Computed values

Calculations on In₇Pb₂ in P3̄1m with PET-OMAD-S (machine-learned potential) yield a modulus of rigidity (Hill average) of 6.00 GPa, a polycrystalline Young's modulus (Hill) of 17.19 GPa, a c11 of 56.90 GPa, a c12 of 37.06 GPa, a c13 of 32.26 GPa and a c33 of 60.36 GPa.
With PET-MAD-S 1.6 (machine-learned potential), we obtain for BaHgPH in P4/nmm a modulus of rigidity (Hill average) of 19.28 GPa, a polycrystalline Young's modulus (Hill) of 49.16 GPa, a c11 of 80.30 GPa, a c12 of 29.91 GPa, a c13 of 28.51 GPa and a c33 of 32.61 GPa.
Calculations on Ba₂CN₂Cl₂ in C2/m with DFT-PBEsol yield a modulus of rigidity (Hill average) of 12.61 GPa, a polycrystalline Young's modulus (Hill) of 34.24 GPa, a Hill-averaged Poisson ratio of 0.358, a longitudinal acoustic velocity (polycrystalline average) of 3.866 km s⁻¹ and a polycrystalline transverse sound velocity of 1.818 km s⁻¹.
Calculations on Ti₂WCu₆ in P6/mmm with PET-MAD-S 1.6 (machine-learned potential) yield a modulus of rigidity (Hill average) of 60.58 GPa, a polycrystalline Young's modulus (Hill) of 160.3 GPa, a c11 of 270.6 GPa, a c12 of 106.7 GPa, a c13 of 73.58 GPa and a c33 of 306.5 GPa.
With MEAM (force field), we obtain for Co5NiAl2 in I4/mmm a modulus of rigidity (Hill average) of 109.5 GPa, a polycrystalline Young's modulus (Hill) of 278.5 GPa, a max. Γ phonon freq. (computed cell) of 345.8 cm^-1, a Hill-averaged Poisson ratio of 0.272, a longitudinal acoustic velocity (polycrystalline average) of 6.983 km s⁻¹ and a polycrystalline transverse sound velocity of 3.909 km s⁻¹.
Calculations on In2Al2PSb3 in P-4m2 with PET-OMAD-S (machine-learned potential) yield a modulus of rigidity (Hill average) of 26.09 GPa, a polycrystalline Young's modulus (Hill) of 66.63 GPa, a c11 of 90.73 GPa, a c12 of 20.84 GPa, a c13 of 37.82 GPa and a c33 of 73.57 GPa.
With PET-OMAD-S (machine-learned potential), we obtain for fluorite-type cobalt disilicide in Fm3̄m a modulus of rigidity (Hill average) of 83.91 GPa, a polycrystalline Young's modulus (Hill) of 220.1 GPa, a c11 of 278.6 GPa, a c12 of 152.8 GPa, a c44 of 101.7 GPa and a Hill-averaged Poisson ratio of 0.312. When it is measured, the Young's modulus is 160 GPa, the C11 is 225 GPa (single crystal, 298 K, ultrasonic), the C12 is 138 GPa (single crystal, 298 K, ultrasonic) and the C44 is 84 GPa (single crystal, 298 K, ultrasonic).
Calculations on 3C-germanium carbide with DFT-PBEsol yield a modulus of rigidity (Hill average) of 152.7 GPa, a polycrystalline Young's modulus (Hill) of 359.6 GPa, a c11 of 328.8 GPa, a c12 of 114.5 GPa, a c44 of 193.5 GPa and a max. Γ phonon freq. (computed cell) of 747.0 cm^-1.
With DFT-PBEsol, we obtain for IrPTe in Pmn2₁ a modulus of rigidity (Hill average) of 91.50 GPa, a polycrystalline Young's modulus (Hill) of 231.5 GPa, a Hill-averaged Poisson ratio of 0.265, a longitudinal acoustic velocity (polycrystalline average) of 5.287 km s⁻¹ and a polycrystalline transverse sound velocity of 2.989 km s⁻¹.
With PET-MAD-S 1.6 (machine-learned potential), we obtain for ScRhCuAu in Pmmm a modulus of rigidity (Hill average) of 69.90 GPa, a polycrystalline Young's modulus (Hill) of 180.8 GPa, a Hill-averaged Poisson ratio of 0.294, a longitudinal acoustic velocity (polycrystalline average) of 4.639 km s⁻¹, a polycrystalline transverse sound velocity of 2.507 km s⁻¹ and a Debye temperature ΘD from the average sound velocity of 336.0 K.
With SevenNet-l3i5+D3(BJ) (machine-learned potential), we obtain for CaSb₂S₄ in R3̄m a modulus of rigidity (Hill average) of 23.73 GPa, a polycrystalline Young's modulus (Hill) of 60.96 GPa, a c11 of 89.36 GPa, a c12 of 33.48 GPa, a c13 of 33.18 GPa and a c33 of 56.26 GPa.
With PET-OMat-S (machine-learned potential), we obtain for Ta₅Ru in Cmmm a modulus of rigidity (Hill average) of 59.96 GPa, a polycrystalline Young's modulus (Hill) of 164.2 GPa, a Hill-averaged Poisson ratio of 0.369, a longitudinal acoustic velocity (polycrystalline average) of 4.250 km s⁻¹, a polycrystalline transverse sound velocity of 1.936 km s⁻¹ and a Debye temperature ΘD from the average sound velocity of 250.7 K.
With HISS, we obtain for SrMg₂In in F4̄3m a modulus of rigidity (Hill average) of 19.17 GPa, a polycrystalline Young's modulus (Hill) of 48.09 GPa, a c11 of 48.86 GPa, a c12 of 24.58 GPa, a c44 of 26.03 GPa and a Hill-averaged Poisson ratio of 0.255.
Calculations on HfPdCu in P4/nmm with PET-OMat-S (machine-learned potential) yield a modulus of rigidity (Hill average) of 52.75 GPa, a polycrystalline Young's modulus (Hill) of 140.8 GPa, a c11 of 179.3 GPa, a c12 of 139.3 GPa, a c13 of 94.64 GPa and a c33 of 260.0 GPa.
Calculations on BeHgZnTe₃ in Imm2 with PET-OMAD-S (machine-learned potential) yield a modulus of rigidity (Hill average) of 20.57 GPa, a polycrystalline Young's modulus (Hill) of 54.19 GPa, a Hill-averaged Poisson ratio of 0.317, a longitudinal acoustic velocity (polycrystalline average) of 3.433 km s⁻¹, a polycrystalline transverse sound velocity of 1.776 km s⁻¹ and a Debye temperature ΘD from the average sound velocity of 195.1 K.
Calculations on Sr₂Al₂Si₂P₅N in P1 with DFT-PBEsol yield a modulus of rigidity (Hill average) of 31.22 GPa, a polycrystalline Young's modulus (Hill) of 82.69 GPa, a max. Γ phonon freq. (computed cell) of 766.5 cm^-1, a Hill-averaged Poisson ratio of 0.324, a longitudinal acoustic velocity (polycrystalline average) of 6.259 km s⁻¹ and a polycrystalline transverse sound velocity of 3.191 km s⁻¹.
Calculations on ScAgGa in Imm2 with PET-OMat-S (machine-learned potential) yield a modulus of rigidity (Hill average) of 42.87 GPa, a polycrystalline Young's modulus (Hill) of 109.6 GPa, a Hill-averaged Poisson ratio of 0.278, a longitudinal acoustic velocity (polycrystalline average) of 4.628 km s⁻¹, a polycrystalline transverse sound velocity of 2.566 km s⁻¹ and a Debye temperature ΘD from the average sound velocity of 319.4 K.
Calculations on Y₃LuZn₂In₂ in I4mm with SevenNet-l3i5 (machine-learned potential) (remark: doubtful: it relaxed to a cell whose proportions differ from the given one's by over 8%) yield a modulus of rigidity (Hill average) of 15.63 GPa, a polycrystalline Young's modulus (Hill) of 43.17 GPa, a max. Γ phonon freq. (computed cell) of 141.4 cm^-1, an E_mix (ref. Y₂ZnIn and Lu₂ZnIn, both P4/mmm) of 1.775 meV per atom, a Hill-averaged Poisson ratio of 0.381 and a longitudinal acoustic velocity (polycrystalline average) of 3.466 km s⁻¹.
Calculations on Sb₃GaSeS₃Te₂ in Cm with PET-OMAD-S+D3(BJ) (machine-learned potential) (remark: doubtful: this method may have relaxed the cell to another structure than the given one) yield a modulus of rigidity (Hill average) of 19.74 GPa, a polycrystalline Young's modulus (Hill) of 52.27 GPa and a max. Γ phonon freq. (computed cell) of 257.5 cm^-1.
With MACE-MPA-0+D3(BJ) (machine-learned potential), we obtain for LaAgTe₂ in P2₁2₁2₁ a modulus of rigidity (Hill average) of 18.98 GPa, a polycrystalline Young's modulus (Hill) of 48.83 GPa, a max. Γ phonon freq. (computed cell) of 167.1 cm^-1, a Hill-averaged Poisson ratio of 0.286, a longitudinal acoustic velocity (polycrystalline average) of 3.088 km s⁻¹ and a polycrystalline transverse sound velocity of 1.689 km s⁻¹.
Calculations on Sc₂SbTe in R3m with PET-MAD-S 1.6 (machine-learned potential) yield a modulus of rigidity (Hill average) of 37.42 GPa, a polycrystalline Young's modulus (Hill) of 94.39 GPa, a c11 of 113.3 GPa, a c12 of 35.02 GPa, a c13 of 46.59 GPa and a c33 of 110.3 GPa.
Calculations on SrPt₂GaAl in I4̄m2 with MACE-MPA-0 (machine-learned potential) yield a modulus of rigidity (Hill average) of 26.28 GPa, a polycrystalline Young's modulus (Hill) of 71.15 GPa, a c11 of 109.5 GPa, a c12 of 53.67 GPa, a c13 of 73.42 GPa and a c33 of 116.8 GPa.
Calculations on Hg4CdSe2Te3 in Imm2 with DFT-PBEsol yield a modulus of rigidity (Hill average) of 14.10 GPa, a polycrystalline Young's modulus (Hill) of 38.34 GPa, a Hill-averaged Poisson ratio of 0.359, a longitudinal acoustic velocity (polycrystalline average) of 2.923 km s⁻¹, a polycrystalline transverse sound velocity of 1.370 km s⁻¹ and a Debye temperature ΘD from the average sound velocity of 144.4 K.
With PET-OMat-S (machine-learned potential), we obtain for Mg₂HfRh₄In in P4/mmm a modulus of rigidity (Hill average) of 69.35 GPa, a polycrystalline Young's modulus (Hill) of 179.2 GPa, a c11 of 240.5 GPa, a c12 of 88.51 GPa, a c13 of 103.9 GPa and a c33 of 219.5 GPa.
Calculations on ordered W₀.₅Mo₀.₅Ru₃ in P6̄m2 with PET-MAD-S 1.6 (machine-learned potential) yield a modulus of rigidity (Hill average) of 119.2 GPa, a polycrystalline Young's modulus (Hill) of 309.6 GPa, a c11 of 397.4 GPa, a c12 of 184.8 GPa, a c13 of 159.2 GPa and a c33 of 514.7 GPa.
Calculations on Ge₃S₅Se in R3 with rVV10 yield a modulus of rigidity (Hill average) of 21.89 GPa, a polycrystalline Young's modulus (Hill) of 55.60 GPa, a c11 of 131.8 GPa, a c12 of 39.67 GPa and a c13 of 16.49 GPa.
With PET-OMAD-S+D3(BJ) (machine-learned potential), we obtain for BeCdHgSe₃ in Cm a modulus of rigidity (Hill average) of 20.41 GPa, a polycrystalline Young's modulus (Hill) of 55.19 GPa, a Hill-averaged Poisson ratio of 0.352, a longitudinal acoustic velocity (polycrystalline average) of 3.656 km s⁻¹, a polycrystalline transverse sound velocity of 1.746 km s⁻¹ and a Debye temperature ΘD from the average sound velocity of 205.2 K.
Calculations on Bi₂ScAlO₆ in R3 with DFT-PBEsol yield a modulus of rigidity (Hill average) of 61.07 GPa, a polycrystalline Young's modulus (Hill) of 156.9 GPa, a max. Γ phonon freq. (computed cell) of 692.2 cm^-1, an E_mix (ref. BiAlO₃ and BiScO₃, both R3c) of 7.273 meV per atom, a Hill-averaged Poisson ratio of 0.285 and a longitudinal acoustic velocity (polycrystalline average) of 5.051 km s⁻¹.
Calculations on TiAlB₄ in P6/mmm (1/1 SL) with PET-MAD-S 1.6 (machine-learned potential) yield a modulus of rigidity (Hill average) of 111.2 GPa, a polycrystalline Young's modulus (Hill) of 280.9 GPa, a c11 of 506.5 GPa, a c12 of 43.44 GPa, a c13 of 82.04 GPa and a c33 of 361.3 GPa.
With PET-OMat-S (machine-learned potential), we obtain for K₄CdBi₂ in R3̄m a modulus of rigidity (Hill average) of 5.39 GPa, a polycrystalline Young's modulus (Hill) of 13.65 GPa, a c11 of 18.51 GPa, a c12 of 5.21 GPa, a c13 of 4.41 GPa and a c33 of 22.29 GPa.
Calculations on Gd3TiO in P-4m2 with DFT (r2SCAN) (remark: doubtful) yield a modulus of rigidity (Hill average) of 40.80 GPa, a polycrystalline Young's modulus (Hill) of 102.8 GPa, a c11 of 109.5 GPa, a c12 of 55.92 GPa, a c13 of 49.89 GPa and a c33 of 111.7 GPa.
Calculations on Ba2Ac2O4IBr in Amm2 with BEEF-vdW yield a modulus of rigidity (Hill average) of 13.26 GPa, a polycrystalline Young's modulus (Hill) of 34.61 GPa, a max. Γ phonon freq. (computed cell) of 521.4 cm^-1, an E_mix (ref. BaAcO₂I and BaAcO₂Br, both I4mm) of 2.579 meV per atom, a Hill-averaged Poisson ratio of 0.304 and a longitudinal acoustic velocity (polycrystalline average) of 2.802 km s⁻¹.